{"formula": "Hf3SnS4Se4", "sg": "P3m1", "case": "Sb substituting for S (site 2 of 4), 1 in 12", "xc": "PET-OMat-S+D3(BJ) (machine-learned potential)", "substitution energy E_sub [eV]": 3.17}